Within r²SCAN, an O atom (bonded to 2 In and 1 Ga; 3.97 Å from the defect) at an O vacancy (charge +2; the missing O was bonded to 2 In and 1 Ga; nearest metals In at 2.1 Å, Ga at 2.2 Å, In at 2.5 Å, In at 2.9 Å and In at 3.1 Å) in a-In-Ga-O (cation ratio In:Ga = 1:2) (remark: not checked against measurements; a learned potential made the glass; includes a lasting rearrangement of the glass; without the cell's charged background, about 0.2 eV higher per unit of positive charge; with the core hole its sign may differ) is found to have an initial-state ΔBE(O 1s) vs. the O mean in the defect-free film of -0.25 eV and an initial-state chemical shift of the O 1s XPS binding energy from the same atom's defect-free value of -0.20 eV. An O atom (bonded to 2 In and 1 Ga; 2.47 Å from the defect) at interstitial H (charge +1; as a hydroxyl; nearest metals In at 2.6 Å, In at 2.7 Å, In at 2.7 Å, In at 3.0 Å and In at 3.1 Å) in non-crystalline In–Ga–Zn oxide with [In]:[Ga]:[Zn] = 4:1:1 was studied in r²SCAN (remark: not checked against measurements; a learned potential made the glass; without the cell's charged background, about 0.2 eV higher per unit of positive charge; with the core hole its sign may differ), where its initial-state ΔBE(O 1s) vs. the O mean in the defect-free film equals 0.06 eV and its initial-state chemical shift of the O 1s XPS binding energy from the same atom's defect-free value equals 0.09 eV. Within r²SCAN, an O atom (bonded to 3 Ga; 2.94 Å from the defect) at an O vacancy holding two H (charge 0; as two H on metals; the missing O was bonded to 2 Ga and 1 Zn; nearest metals Ga at 1.8 Å, Ga at 2.4 Å, Zn at 2.6 Å, Ga at 3.0 Å and Ga at 3.6 Å) in non-crystalline In–Ga–Zn oxide with [In]:[Ga]:[Zn] = 1:4:1 (remark: not checked against measurements; a learned potential made the glass; includes a lasting rearrangement of the glass; with the core hole its sign may differ) is found to have an initial-state ΔBE(O 1s) vs. the O mean in the defect-free film of 0.11 eV and an initial-state chemical shift of the O 1s XPS binding energy from the same atom's defect-free value of -0.47 eV. Within r²SCAN, an O atom (bonded to 1 In, 1 Ga and 1 Zn; 3.04 Å from the defect) at an O vacancy holding two H (charge 0; as two H on metals; the missing O was bonded to 2 In and 2 Zn; nearest metals In at 2.0 Å, Zn at 2.0 Å, Zn at 2.2 Å, In at 2.7 Å and Ga at 3.3 Å) in a-InGaZnO₄ (cooling rate 3 K/ps) (remark: not checked against measurements; a learned potential made the glass; with the core hole its sign may differ) is found to have an initial-state ΔBE(O 1s) vs. the O mean in the defect-free film of -0.11 eV and an initial-state chemical shift of the O 1s XPS binding energy from the same atom's defect-free value of 0.18 eV. An O atom (bonded to 4 In; 3.49 Å from the defect) at an O vacancy (charge 0; the missing O was bonded to 3 In; nearest metals In at 2.3 Å, In at 2.3 Å, In at 2.4 Å, In at 2.8 Å and In at 3.2 Å) in a-In-Zn-O (cation ratio In:Zn = 5:1) was studied in r²SCAN (remark: not checked against measurements; a learned potential made the glass; with the core hole its sign may differ), where its initial-state ΔBE(O 1s) vs. the O mean in the defect-free film equals 0.29 eV and its initial-state chemical shift of the O 1s XPS binding energy from the same atom's defect-free value equals 0.10 eV. An O atom (bonded to 2 Ga and 2 Zn; 3.41 Å from the defect) at an O vacancy holding one H (charge -1; as H on metal; the missing O was bonded to 2 Ga and 1 Zn; nearest metals Ga at 1.2 Å, Ga at 1.7 Å, Zn at 2.7 Å, Ga at 3.5 Å and Zn at 3.6 Å) in a-Ga-Zn-O (cation ratio Ga:Zn = 1:1) was studied in r²SCAN (remark: not checked against measurements; a learned potential made the glass; metals trap two of the electrons; without the cell's charged background, about 0.2 eV higher per unit of positive charge; with the core hole its sign may differ), where its initial-state ΔBE(O 1s) vs. the O mean in the defect-free film equals 0.36 eV and its initial-state chemical shift of the O 1s XPS binding energy from the same atom's defect-free value equals 0.00 eV. Within r²SCAN, an O atom (bonded to 3 In and 1 Zn; 2.88 Å from the defect) at interstitial H (charge -1; as H on metal; nearest metals Zn at 1.6 Å, In at 1.9 Å, Zn at 2.4 Å, Zn at 3.1 Å and Zn at 3.4 Å) in a-In-Zn-O (cation ratio In:Zn = 1:3) (remark: not checked against measurements; a learned potential made the glass; usually not the lowest form at this charge; without the cell's charged background, about 0.2 eV higher per unit of positive charge; with the core hole its sign may differ) is found to have an initial-state ΔBE(O 1s) vs. the O mean in the defect-free film of 0.04 eV and an initial-state chemical shift of the O 1s XPS binding energy from the same atom's defect-free value of -0.02 eV. An O atom (bonded to 3 In and 1 Zn; 2.97 Å from the defect) at two interstitial H from a split H2 (charge 0; as one H on metal and a hydroxyl; the metals nearest to either H are Zn at 1.7 Å, In at 2.1 Å, In at 2.6 Å, In at 2.8 Å and In at 2.9 Å) in a-In-Zn-O (cation ratio In:Zn = 2:1) was studied in r²SCAN (remark: not checked against measurements; a learned potential made the glass; with the core hole its sign may differ), where its initial-state ΔBE(O 1s) vs. the O mean in the defect-free film equals 0.19 eV and its initial-state chemical shift of the O 1s XPS binding energy from the same atom's defect-free value equals -0.04 eV. An O atom (neighbours Ga at 1.82 Å (which has 4 O), Ga at 1.84 Å (5 O), In at 2.14 Å (6 O)) in a-In-Ga-O (cation ratio In:Ga = 3:1) (defect-free quenched configuration #7) was studied in r²SCAN (remark: not checked against measurements; a learned potential made the glass), where its initial-state ΔBE(O 1s) vs. the O mean in the defect-free film equals -0.26 eV. An O atom (bonded to 4 Zn; 2.62 Å from the defect) at an O vacancy (charge +2; the missing O was bonded to 1 Ga and 3 Zn; nearest metals Ga at 2.1 Å, Zn at 2.3 Å, Zn at 2.4 Å, Zn at 2.5 Å and Zn at 3.2 Å) in a-Ga-Zn-O (cation ratio Ga:Zn = 1:2) was studied in r²SCAN (remark: not checked against measurements; a learned potential made the glass; without the cell's charged background, about 0.2 eV higher per unit of positive charge; with the core hole its sign may differ), where its initial-state ΔBE(O 1s) vs. the O mean in the defect-free film equals 0.15 eV and its initial-state chemical shift of the O 1s XPS binding energy from the same atom's defect-free value equals 0.85 eV. An O atom (bonded to 3 In; 2.88 Å from the defect) at an O vacancy holding one H (charge -1; as H on metal; the missing O was bonded to 2 In and 1 Ga; nearest metals Ga at 1.8 Å, In at 2.0 Å, In at 2.4 Å, In at 3.4 Å and In at 3.5 Å) in a-In-Ga-O (cation ratio In:Ga = 2:1) was studied in r²SCAN (remark: not checked against measurements; a learned potential made the glass; it may ionize in a larger cell; metals trap two of the electrons, and in HSE06 such forms are almost never as stable as charge +1; includes a lasting rearrangement of the glass; without the cell's charged background, about 0.2 eV higher per unit of positive charge; with the core hole its sign may differ), where its initial-state ΔBE(O 1s) vs. the O mean in the defect-free film equals -0.50 eV and its initial-state chemical shift of the O 1s XPS binding energy from the same atom's defect-free value equals 0.13 eV. An O atom (bonded to 2 In and 1 Ga; 3.11 Å from the defect) at an O vacancy with one H 3.6 Å away (charge -1; as H on metal; the missing O was bonded to 3 In and 1 Ga; the metals nearest to the vacant site are Zn at 1.5 Å, Ga at 1.6 Å, In at 2.5 Å, Zn at 2.8 Å and Zn at 3.5 Å) in non-crystalline In–Ga–Zn oxide with [In]:[Ga]:[Zn] = 3:1:2 was studied in r²SCAN (remark: not checked against measurements; a learned potential made the glass; it may ionize in a larger cell; metals trap two of the electrons, and in HSE06 such forms are almost never as stable as charge +1; without the cell's charged background, about 0.2 eV higher per unit of positive charge; with the core hole its sign may differ), where its initial-state ΔBE(O 1s) vs. the O mean in the defect-free film equals -0.39 eV and its initial-state chemical shift of the O 1s XPS binding energy from the same atom's defect-free value equals -0.10 eV. Within r²SCAN, an O atom (bonded to 3 In; 3.35 Å from the defect) at interstitial H (charge +1; as a hydroxyl; nearest metals In at 2.6 Å, In at 2.7 Å, In at 2.7 Å, Zn at 2.9 Å and Ga at 2.9 Å) in non-crystalline In–Ga–Zn oxide with [In]:[Ga]:[Zn] = 5:1:6 (remark: not checked against measurements; a learned potential made the glass; includes a lasting rearrangement of the glass; without the cell's charged background, about 0.2 eV higher per unit of positive charge; with the core hole its sign may differ) is found to have an initial-state ΔBE(O 1s) vs. the O mean in the defect-free film of -0.29 eV and an initial-state chemical shift of the O 1s XPS binding energy from the same atom's defect-free value of 0.38 eV. Within r²SCAN, an O atom (bonded to 2 Ga and 1 Zn; 3.36 Å from the defect) at two interstitial H from a split H2 (charge 0; as one H on metal and a hydroxyl; the metals nearest to either H are Ga at 1.6 Å, Ga at 2.4 Å, Ga at 2.5 Å, Zn at 2.8 Å and Ga at 3.0 Å) in a-Ga-Zn-O (cation ratio Ga:Zn = 5:1) (remark: not checked against measurements; a learned potential made the glass; with the core hole its sign may differ) is found to have an initial-state ΔBE(O 1s) vs. the O mean in the defect-free film of -0.01 eV and an initial-state chemical shift of the O 1s XPS binding energy from the same atom's defect-free value of 0.10 eV. An O atom (bonded to 2 In and 1 Zn; 3.24 Å from the defect) at interstitial H (charge -1; as H on metal; nearest metals Zn at 1.7 Å, In at 1.8 Å, Zn at 2.7 Å, Zn at 2.8 Å and Zn at 3.0 Å) in amorphous In-Ga-Zn oxide (In:Ga:Zn = 2:1:3) was studied in r²SCAN (remark: not checked against measurements; a learned potential made the glass; usually not the lowest form at this charge; includes a lasting rearrangement of the glass; without the cell's charged background, about 0.2 eV higher per unit of positive charge; with the core hole its sign may differ), where its initial-state ΔBE(O 1s) vs. the O mean in the defect-free film equals -0.57 eV and its initial-state chemical shift of the O 1s XPS binding energy from the same atom's defect-free value equals -0.06 eV. Within r²SCAN, an O atom (bonded to 4 In; 3.13 Å from the defect) at an O vacancy with one H 2.7 Å away (charge -1; as H on metal; the missing O was bonded to 2 In and 1 Ga; the metals nearest to the vacant site are In at 1.5 Å, Ga at 1.7 Å, In at 2.9 Å, Zn at 3.2 Å and In at 3.3 Å) in amorphous In-Ga-Zn oxide (In:Ga:Zn = 3:1:1) (remark: not checked against measurements; a learned potential made the glass; metals trap two of the electrons, and in HSE06 such forms are almost never as stable as charge +1; includes a lasting rearrangement of the glass; without the cell's charged background, about 0.2 eV higher per unit of positive charge; with the core hole its sign may differ) is found to have an initial-state ΔBE(O 1s) vs. the O mean in the defect-free film of 0.67 eV and an initial-state chemical shift of the O 1s XPS binding energy from the same atom's defect-free value of -0.03 eV. An O atom (bonded to 2 In and 1 Zn; to 3 In and 1 Zn without the defect; 2.74 Å from the defect) at an O vacancy (charge 0; the missing O was bonded to 4 In; nearest metals In at 1.4 Å, In at 2.1 Å, In at 2.2 Å, In at 2.5 Å and In at 3.8 Å) in amorphous In-Ga-Zn oxide (In:Ga:Zn = 10:1:1) was studied in r²SCAN (remark: not checked against measurements; a learned potential made the glass; it may ionize in a larger cell; with the core hole its sign may differ), where its initial-state ΔBE(O 1s) vs. the O mean in the defect-free film equals 0.26 eV and its initial-state chemical shift of the O 1s XPS binding energy from the same atom's defect-free value equals 0.16 eV. An O atom (bonded to 2 In and 1 Ga; 3.79 Å from the defect) at interstitial H (charge -1; as a hydroxyl; nearest metals Zn at 2.4 Å, Zn at 2.4 Å, Ga at 2.8 Å, In at 2.9 Å and Ga at 3.0 Å) in non-crystalline In–Ga–Zn oxide with [In]:[Ga]:[Zn] = 2:1:1 was studied in r²SCAN (remark: not checked against measurements; a learned potential made the glass; it may ionize in a larger cell; metals trap two of the electrons, and in HSE06 such forms are almost never as stable as charge +1; without the cell's charged background, about 0.2 eV higher per unit of positive charge; with the core hole its sign may differ), where its initial-state ΔBE(O 1s) vs. the O mean in the defect-free film equals -0.43 eV and its initial-state chemical shift of the O 1s XPS binding energy from the same atom's defect-free value equals -0.14 eV. An O atom (bonded to 3 Ga; 3.74 Å from the defect) at an O vacancy with one H 3.0 Å away (charge -1; as H on metal; the missing O was bonded to 3 Ga; the metals nearest to the vacant site are Ga at 1.5 Å, Ga at 1.8 Å, Ga at 2.3 Å, Ga at 3.2 Å and Ga at 3.5 Å) in Ga₂O₃ in the amorphous state was studied in r²SCAN (remark: not checked against measurements; a learned potential made the glass; metals trap two of the electrons; without the cell's charged background, about 0.2 eV higher per unit of positive charge; with the core hole its sign may differ), where its initial-state ΔBE(O 1s) vs. the O mean in the defect-free film equals 0.32 eV and its initial-state chemical shift of the O 1s XPS binding energy from the same atom's defect-free value equals -0.16 eV. Within r²SCAN, an O atom (bonded to 4 Zn; 2.86 Å from the defect) at an O vacancy with one H 3.8 Å away (charge -1; as H on metal; the missing O was bonded to 1 In, 1 Ga and 2 Zn; the metals nearest to the vacant site are Zn at 1.6 Å, In at 1.6 Å, Zn at 2.1 Å, Zn at 2.4 Å and Ga at 2.9 Å) in non-crystalline In–Ga–Zn oxide with [In]:[Ga]:[Zn] = 1:1:4 (remark: not checked against measurements; a learned potential made the glass; it may ionize in a larger cell; metals trap two of the electrons, and in HSE06 such forms are almost never as stable as charge +1; without the cell's charged background, about 0.2 eV higher per unit of positive charge; with the core hole its sign may differ) is found to have an initial-state ΔBE(O 1s) vs. the O mean in the defect-free film of 0.21 eV and an initial-state chemical shift of the O 1s XPS binding energy from the same atom's defect-free value of 0.19 eV. Within r²SCAN, an O atom (bonded to 4 Zn; 3.57 Å from the defect) at an O vacancy holding one H (charge -1; as H on metal; the missing O was bonded to 4 Zn; nearest metals Zn at 1.7 Å, Zn at 1.8 Å, Zn at 1.9 Å, Zn at 2.1 Å and Zn at 3.2 Å) in a-In-Zn-O (cation ratio In:Zn = 1:5) (remark: not checked against measurements; a learned potential made the glass; it may ionize in a larger cell; metals trap two of the electrons, and in HSE06 such forms are almost never as stable as charge +1; without the cell's charged background, about 0.2 eV higher per unit of positive charge; with the core hole its sign may differ) is found to have an initial-state ΔBE(O 1s) vs. the O mean in the defect-free film of 0.12 eV and an initial-state chemical shift of the O 1s XPS binding energy from the same atom's defect-free value of -0.04 eV. An O atom (bonded to 1 In and 3 Zn; 3.76 Å from the defect) (the higher in shift of 2 such) at an O vacancy (charge 0; the missing O was bonded to 1 In and 3 Zn; nearest metals Zn at 1.7 Å, In at 2.4 Å, Zn at 2.4 Å, Zn at 2.7 Å and Zn at 3.0 Å) in a-In-Zn-O (cation ratio In:Zn = 1:2) was studied in r²SCAN (remark: not checked against measurements; a learned potential made the glass; with the core hole its sign may differ), where its initial-state ΔBE(O 1s) vs. the O mean in the defect-free film equals 0.49 eV and its initial-state chemical shift of the O 1s XPS binding energy from the same atom's defect-free value equals 0.20 eV. Within r²SCAN, an O atom (bonded to 2 In and 2 Zn; 2.79 Å from the defect) at interstitial H (charge -1; as H on metal; nearest metals Zn at 1.7 Å, Zn at 1.7 Å, Zn at 2.1 Å, In at 3.4 Å and Zn at 3.5 Å) in a-In-Zn-O (cation ratio In:Zn = 1:1) (remark: not checked against measurements; a learned potential made the glass; usually not the lowest form at this charge; includes a lasting rearrangement of the glass; without the cell's charged background, about 0.2 eV higher per unit of positive charge; with the core hole its sign may differ) is found to have an initial-state ΔBE(O 1s) vs. the O mean in the defect-free film of 0.38 eV and an initial-state chemical shift of the O 1s XPS binding energy from the same atom's defect-free value of 0.07 eV. Within r²SCAN, an O atom (bonded to 1 In and 2 Ga; 3.53 Å from the defect) at interstitial H (charge -1; as a hydroxyl; nearest metals Ga at 2.3 Å, Ga at 2.7 Å, Ga at 2.7 Å, Ga at 2.7 Å and In at 2.8 Å) in amorphous In-Ga oxide (In:Ga = 1:5) (remark: not checked against measurements; a learned potential made the glass; metals trap two of the electrons, and in HSE06 such forms are almost never as stable as charge +1; includes a lasting rearrangement of the glass; without the cell's charged background, about 0.2 eV higher per unit of positive charge; with the core hole its sign may differ) is found to have an initial-state ΔBE(O 1s) vs. the O mean in the defect-free film of 0.28 eV and an initial-state chemical shift of the O 1s XPS binding energy from the same atom's defect-free value of 0.09 eV. An O atom (bonded to 2 In, 1 Ga and 1 Zn; 2.91 Å from the defect) at interstitial H (charge +1; as a hydroxyl; nearest metals Zn at 2.5 Å, In at 2.6 Å, In at 2.7 Å, Zn at 2.9 Å and In at 3.1 Å) in non-crystalline In–Ga–Zn oxide with [In]:[Ga]:[Zn] = 2:1:2 was studied in r²SCAN (remark: not checked against measurements; a learned potential made the glass; without the cell's charged background, about 0.2 eV higher per unit of positive charge; with the core hole its sign may differ), where its initial-state ΔBE(O 1s) vs. the O mean in the defect-free film equals 0.13 eV and its initial-state chemical shift of the O 1s XPS binding energy from the same atom's defect-free value equals 0.06 eV. An O atom (bonded to 1 Ga and 3 Zn; 2.95 Å from the defect) at interstitial H (charge -1; as a hydroxyl; nearest metals Zn at 2.3 Å, Zn at 2.3 Å, Zn at 2.6 Å, Zn at 2.7 Å and In at 2.8 Å) in non-crystalline In–Ga–Zn oxide with [In]:[Ga]:[Zn] = 1:3:6 was studied in r²SCAN (remark: not checked against measurements; a learned potential made the glass; metals trap two of the electrons, and in HSE06 such forms are almost never as stable as charge +1; without the cell's charged background, about 0.2 eV higher per unit of positive charge; with the core hole its sign may differ), where its initial-state ΔBE(O 1s) vs. the O mean in the defect-free film equals 0.45 eV and its initial-state chemical shift of the O 1s XPS binding energy from the same atom's defect-free value equals 0.15 eV. Within r²SCAN, an O atom (bonded to 1 In, 1 Ga and 2 Zn; 3.36 Å from the defect) at an O vacancy (charge +2; the missing O was bonded to 1 In, 2 Ga and 1 Zn; nearest metals In at 2.3 Å, Zn at 2.4 Å, Ga at 2.6 Å, Ga at 2.7 Å and Ga at 3.1 Å) in non-crystalline In–Ga–Zn oxide with [In]:[Ga]:[Zn] = 3:2:1 (remark: not checked against measurements; a learned potential made the glass; without the cell's charged background, about 0.2 eV higher per unit of positive charge; with the core hole its sign may differ) is found to have an initial-state ΔBE(O 1s) vs. the O mean in the defect-free film of 0.01 eV and an initial-state chemical shift of the O 1s XPS binding energy from the same atom's defect-free value of 0.09 eV. Within r²SCAN, an O atom (bonded to 2 Ga and 1 Zn; 3.34 Å from the defect) at interstitial H (charge -1; as a hydroxyl; nearest metals Zn at 2.5 Å, Ga at 2.5 Å, Ga at 2.6 Å, Zn at 2.9 Å and Ga at 3.1 Å) in non-crystalline In–Ga–Zn oxide with [In]:[Ga]:[Zn] = 1:2:1 (remark: not checked against measurements; a learned potential made the glass; it may ionize in a larger cell; metals trap two of the electrons, and in HSE06 such forms are almost never as stable as charge +1; includes a lasting rearrangement of the glass; without the cell's charged background, about 0.2 eV higher per unit of positive charge; with the core hole its sign may differ) is found to have an initial-state ΔBE(O 1s) vs. the O mean in the defect-free film of -0.44 eV and an initial-state chemical shift of the O 1s XPS binding energy from the same atom's defect-free value of -0.60 eV. An O atom (bonded to 1 In and 2 Ga; 2.94 Å from the defect) at interstitial H (charge -1; as a hydroxyl; nearest metals Zn at 2.4 Å, Ga at 2.6 Å, In at 2.7 Å, In at 2.8 Å and Ga at 3.0 Å) in non-crystalline In–Ga–Zn oxide with [In]:[Ga]:[Zn] = 2:3:1 was studied in r²SCAN (remark: not checked against measurements; a learned potential made the glass; it may ionize in a larger cell; metals trap two of the electrons, and in HSE06 such forms are almost never as stable as charge +1; without the cell's charged background, about 0.2 eV higher per unit of positive charge; with the core hole its sign may differ), where its initial-state ΔBE(O 1s) vs. the O mean in the defect-free film equals 0.06 eV and its initial-state chemical shift of the O 1s XPS binding energy from the same atom's defect-free value equals -0.21 eV. Within r²SCAN, an O atom (of a hydroxyl; neighbours Zn at 1.98 Å (which has 3 O), Zn at 2.00 Å (4 O); H at 0.977 Å; 0.98 Å from the defect) at interstitial H (charge -1; as a hydroxyl; nearest metals Zn at 2.2 Å, Zn at 2.5 Å, Ga at 2.5 Å, Ga at 2.7 Å and Ga at 2.7 Å) in a-Ga-Zn-O (cation ratio Ga:Zn = 2:1) (remark: not checked against measurements; a learned potential made the glass; the structure isn't a minimum in HSE06; metals trap two of the electrons; includes a lasting rearrangement of the glass; without the cell's charged background, about 0.2 eV higher per unit of positive charge; with the core hole its sign may differ) is found to have an initial-state ΔBE(O 1s) vs. the O mean in the defect-free film of -0.07 eV and an initial-state chemical shift of the O 1s XPS binding energy from the same atom's defect-free value of 0.32 eV.